DFT results

Calculations on W₂NbAl₉ in No. 2 with MACE-MPA-0 (machine-learned potential) (remark: doubtful) yield an isotropic shear modulus μ (Hill approximation) of 86.37 GPa, an E_VRH of 219.4 GPa, a Poisson's ratio ν_H in the Hill approximation of 0.270, a polycrystalline longitudinal elastic wave velocity v_l of 6.427 km s⁻¹, a transverse sound velocity v_t of the polycrystalline aggregate of 3.606 km s⁻¹ and a Θ_D (elastic) of 488.2 K.
Calculations on moissanite-6H (silicon carbide) (P63mc starting geometry) with LDA yield an isotropic shear modulus μ (Hill approximation) of 191.5 GPa, an E_VRH of 448.8 GPa, a C11 of 507.9 GPa, a C12 of 118.1 GPa and a C13 of 59.47 GPa. When SiC (P63mc) is measured, the shear modulus is 183 GPa (α (mainly 6H), ceramic, pressureless sintered with B, residual graphite, density 3.163 g/cm3, ultrasonic wave speeds), the Young's modulus is 450 GPa (6H, approximate value), the C11 is 500 GPa (6H, single crystal, 298 K, mixed polytype specimen, predominantly 6H), the C12 is 92 GPa (6H, 70 to 300 K) and the C13 is 52 GPa (6H).
Calculations on ZnPbPAs in No. 156 with PBEsol yield an isotropic shear modulus μ (Hill approximation) of 24.33 GPa, an E_VRH of 63.75 GPa, a C11 of 101.8 GPa, a C12 of 42.13 GPa, a C13 of 25.72 GPa and a C33 of 113.5 GPa.
Calculations on SrCdSnH₂ in No. 156 with PBEsol yield an isotropic shear modulus μ (Hill approximation) of 28.24 GPa, an E_VRH of 68.92 GPa, a C11 of 98.68 GPa, a C12 of 36.66 GPa, a C13 of 20.86 GPa and a C33 of 46.81 GPa.
Calculations on boron arsenide in No. 187 with rev-vdW-DF2 yield an isotropic shear modulus μ (Hill approximation) of 39.21 GPa, an E_VRH of 96.70 GPa, a C11 of 337.6 GPa, a C12 of 96.73 GPa and a C13 of -0.32 GPa. Experimentally, BAs (cubic, F-43m) has a Young's modulus of 388 GPa (single crystal). Experimentally, BAs (zincblende, F-43m) has a shear modulus of 128 GPa (single crystal, averaged).
Calculations on AlNbC₂ in No. 156 with PET-OMat-S (machine-learned potential) yield an isotropic shear modulus μ (Hill approximation) of 35.81 GPa, an E_VRH of 100.1 GPa, a C11 of 206.0 GPa, a C12 of 171.0 GPa, a C13 of 118.8 GPa and a C33 of 240.5 GPa.
Calculations on NbTiSi₄ in No. 38 with PET-OMat-S (machine-learned potential) yield an isotropic shear modulus μ (Hill approximation) of 88.38 GPa and an E_VRH of 220.0 GPa.
Calculations on NbMo₂ in No. 139 with SevenNet-0 (machine-learned potential) yield an isotropic shear modulus μ (Hill approximation) of 34.27 GPa, an E_VRH of 97.79 GPa, a C11 of 280.9 GPa, a C12 of 217.6 GPa, a C13 of 193.4 GPa and a C33 of 249.4 GPa.
Calculations on ordered AlP₀.₅As₀.₅ in No. 156 with PET-OMAD-S (machine-learned potential) yield an isotropic shear modulus μ (Hill approximation) of 37.78 GPa, an E_VRH of 96.89 GPa, a C11 of 130.2 GPa, a C12 of 55.09 GPa, a C13 of 37.25 GPa and a C33 of 147.9 GPa.
Calculations on rutile (titania) with r²SCAN yield an isotropic shear modulus μ (Hill approximation) of 119.8 GPa, an E_VRH of 307.1 GPa, a total energy with respect to the C2/m structure of 12.62 meV atom⁻¹ and a Poisson's ratio ν_H in the Hill approximation of 0.282. In experiments on it, the shear modulus is 115 GPa (rutile, isotropic average), the Young's modulus is 290 GPa (rutile) and the Poisson's ratio is 0.28 (296 K, purity 99.6%, sample density 4.01 g/cm3).
With PET-MAD-S 1.6 (machine-learned potential), we obtain for SrCa3Zn2As4 in Amm2 an isotropic shear modulus μ (Hill approximation) of 14.17 GPa, an E_VRH of 37.80 GPa, a Poisson's ratio ν_H in the Hill approximation of 0.334, a polycrystalline longitudinal elastic wave velocity v_l of 3.938 km s⁻¹, a transverse sound velocity v_t of the polycrystalline aggregate of 1.966 km s⁻¹ and a Θ_D (elastic) of 214.0 K.
Calculations on Al3P2As in P3m1 (on the lattice of Ga3P2As) with GFN1-xTB (tight binding) yield an isotropic shear modulus μ (Hill approximation) of 31.64 GPa, an E_VRH of 78.13 GPa, a C11 of 96.88 GPa, a C12 of 28.95 GPa, a C13 of 22.01 GPa and a C33 of 101.9 GPa.